Calculated properties

Crystal	Space group	Method	Remark	Mixing enthalpy with respect to C2/m PbSn₅Se₆ and C2/m PbSn₅S₆ [meV per atom]
Sn₅PbSeS₅	P1	DFT (LDA)	doubtful: it includes the strain energy of another functional's geometry	3.103
PbSn5Se2S4	C2	DFT (LDA)	doubtful: it includes the strain energy of another functional's geometry	5.664